Computed values

Calculations on BaSrHf2O6 (P4/mmm) (+2% biaxial strain in the (001) plane) with PBE yield a lattice constant a of 4.268 angstrom, a unit-cell parameter c of 8.297 angstrom, a density of 7.446 g/cm³, a mean NN distance of 2.274 angstrom, a minimum first-shell distance around O of 2.050 angstrom and a longest O bond length in the first coordination shell of 2.134 angstrom.
With r²SCAN, we obtain for CaMg2Bi2 (P-3m1, No. 164) (uniaxial strain ε = -1.5% along [0001]) an average electron effective mass of 0.30 mₑ.
With r²SCAN, we obtain for GeInSbSe4 (I-4m2, No. 119) (using the GeBiSbSe4 cell parameters) (remark: doubtful) a N(E) within ~0.2 eV of EF of 0.176 states/eV per atom.
With PBEsol, we obtain for Cu2GaScO4 (P-3m1, No. 164) an average electron effective mass of 0.48 mₑ.
Calculations on Sr2GaSbO6 (P4/mmm, No. 123) with MACE-MPA-0 (machine-learned potential) yield a formation energy of -2.33 eV per atom.
Calculations on Co5Mo3 (R32) (on the lattice of W5Mo3) with AM05 yield a spin polarization near the Fermi level of -10.72 % and a largest single-site spin moment (m_max) of 0.976 μ_B.
With LDA, we obtain for AlNbO4 (Imm2) (+3% biaxial strain in the (001) plane) a calculated bandgap energy of 3.58 eV.
Calculations on Zn2PbP2 (P-4m2, No. 115) with SCAN (remark: doubtful: it includes the strain energy of another functional's geometry) yield a formation energy of 0.14 eV per atom.